{"formula": "HfZrGe2O8", "sg": "I-4", "case": "+1.6% biaxial strain in the (001) plane, other dimensions held", "xc": "revTPSS", "remark": "doubtful", "hole effective mass mh* harmonically averaged over directions [m_e]": 3.572}
{"formula": "PaOBr3", "sg": "C2/m", "xc": "rVV10", "remark": "doubtful", "hole effective mass mh* harmonically averaged over directions [m_e]": 2.090}
{"formula": "Cd2BeS3", "sg": "P3m1", "xc": "LDA (VWN)", "hole effective mass mh* harmonically averaged over directions [m_e]": 0.381}
{"formula": "PbBi2Se4", "case": "ultrathin sheet, uniaxially strained in-plane by +3%, normal to a shortest lattice vector", "xc": "SCAN", "hole effective mass mh* harmonically averaged over directions [m_e]": 0.741, "E_strain [meV atom⁻¹]": 4.859, "uniaxial stress as force per unit width (positive for tension) [N/m]": 2.450}
{"formula": "Pb8S6SeTe", "sg": "R-3m", "case": "-0.5% uniaxial strain along [0001]", "xc": "SCAN", "remark": "doubtful", "hole effective mass mh* harmonically averaged over directions [m_e]": 0.138}
{"formula": "CsRbF2", "sg": "P4/mmm", "xc": "GGA-PBE", "remark": "doubtful", "hole effective mass mh* harmonically averaged over directions [m_e]": 1.793}
{"formula": "ordered Hf0.25Zr0.75O2", "sg": "P-4m2", "case": "(001) in-plane biaxial strain of +1.6%", "xc": "revPBE", "remark": "doubtful", "hole effective mass mh* harmonically averaged over directions [m_e]": 1.430}
{"formula": "GeSi2N4", "sg": "Pm", "case": "-0.75% biaxial strain in the (100) plane", "xc": "GGA-PBE", "remark": "doubtful", "hole effective mass mh* harmonically averaged over directions [m_e]": 1.280}
{"formula": "γ-GaSe", "sg": "R3m", "case": "+1.2% biaxial strain in the (0001) plane", "xc": "DFT-LDA", "hole effective mass mh* harmonically averaged over directions [m_e]": 0.131, "E_strain [meV atom⁻¹]": 2.221, "average in-plane stress (tensile positive) [GPa]": 1.376, "measured": "GaSe (phase not stated): hole mass 0.5 m_e (density-of-states, approximate value, p-type, Hall constant)"}
{"formula": "YAlN2", "sg": "P3m1", "xc": "GGA-PBE", "remark": "doubtful", "hole effective mass mh* harmonically averaged over directions [m_e]": 1.968}
{"formula": "Cd3MgS3Se", "sg": "R3m", "xc": "GGA-PBEsol", "hole effective mass mh* harmonically averaged over directions [m_e]": 0.367, "GH [GPa]": 16.83, "polycrystalline Young's modulus (Hill) [GPa]": 46.03, "elastic stiffness coefficient c11 [GPa]": 85.83, "elastic stiffness coefficient c12 [GPa]": 46.63}
{"formula": "ordered Cd0.25Mg0.75S0.625Se0.375", "sg": "P3m1", "case": "(0001) in-plane biaxial strain of +3%", "xc": "PBE+D3(BJ)", "hole effective mass mh* harmonically averaged over directions [m_e]": 0.467}
{"formula": "Pb2BiTaO6", "sg": "Amm2", "xc": "GGA-PBEsol", "hole effective mass mh* harmonically averaged over directions [m_e]": 0.592}
{"formula": "MnBiS2Cl", "sg": "C2/m", "case": "+1% biaxial strain in the (001) plane", "xc": "GGA-PBEsol", "remark": "doubtful: the gap is so narrow that the bands may be inverted", "hole effective mass mh* harmonically averaged over directions [m_e]": 0.531}
{"formula": "beta-silicon nitride", "case": "(0001) plane strained biaxially by +2%, remaining dimensions unchanged", "xc": "GGA-PBEsol", "hole effective mass mh* harmonically averaged over directions [m_e]": 1.099, "average in-plane stress (tensile positive) [GPa]": 11.15}
{"formula": "MgCdSnGeO6", "sg": "R3", "case": "+1% uniaxial strain along [1-100]", "xc": "GGA-PBEsol", "hole effective mass mh* harmonically averaged over directions [m_e]": 1.980, "E_strain [meV atom⁻¹]": 0.834, "stress along the uniaxial loading direction (positive for tension) [GPa]": 2.361}